Simulation summary

NaYSi2O4(OH)4 (space group P1), element: H, temperature: 600, vacancies: 2 / PET-MAD, by classical dynamics (remark: an upper limit) / log10 of H's tracer diffusion coefficient (or its upper limit) at 600 K with 2% of its sites empty, in dynamics under a universal potential: -7.09 cm²/s / log10 of H's ionic conductivity (or its upper limit) at 600 K with 2% of its sites empty, in dynamics under a universal potential: -2.20 S/cm